Calculated properties

InBiSb2Te6 [P1, no. 1], neutral vacant tellurium site (site 6 of 6), 30-atom cell, chemical potentials of the pure elements by PET-OMat-S+D3(BJ) (machine-learned potential) → formation energy 1.65 eV
Mo2Rh3Co3 [P-6m2], neutral Co-on-Mo antisite (site 2 of 2), 24-atom cell, from the pure elements by PET-OMat-S (machine-learned potential) → formation energy 0.88 eV
ZnAg2Cl4 [I-4, no. 82], neutral vacant chlorine site, 35-atom cell, chemical potentials of the pure elements by GGA-PBEsol → formation energy 2.81 eV
AgAuMgBa [R3m, no. 160], neutral magnesium-on-gold antisite defect, 32-atom cell, chemical potentials of the pure elements by r²SCAN → formation energy 1.59 eV
SnPb3S4 [Pm, no. 6], neutral vacant sulfur site (site 3 of 4), 32-atom cell, chemical potentials of the pure elements by LDA (remark: doubtful: it includes the strain energy of another functional's geometry) → formation energy 2.56 eV
RuCu3Zn4 [P4/mmm], neutral Zn vacancy, 32-atom cell, from the pure elements by HSE (remark: doubtful: it includes the strain energy of another functional's geometry) → formation energy 1.46 eV
IrCo6Ni [P-6m2], neutral H interstitial, 24-atom cell, from the pure elements by HSE (remark: doubtful: it includes the strain energy of another functional's geometry) → formation energy -0.86 eV
PbZr2C MAX phase, neutral vacant lead site, 32-atom cell, chemical potentials of the pure elements by GGA-PBEsol (remark: doubtful) → formation energy 2.07 eV
W3NbS3Se5 [Cm, no. 8], neutral vacant selenium site (site 5 of 5), 24-atom cell, chemical potentials of the pure elements by r2SCAN+rVV10 → formation energy 2.73 eV
Ge3Si3N8 [Cc], neutral N vacancy (site 6 of 8), 28-atom cell, from the pure elements by MACE-MPA-0 (machine-learned potential) → formation energy 3.54 eV
Ba3Au [Cmcm], neutral Au vacancy, 24-atom cell, Au-rich by HSE (remark: doubtful: it includes the strain energy of another functional's geometry) → formation energy 1.53 eV
YC2 (yttrium dicarbide) [C2/m, no. 12], neutral vacant carbon site (next to 2 C), 24-atom host supercell, Y-rich regime by HSE (remark: doubtful: it includes the strain energy of another functional's geometry) → formation energy 0.98 eV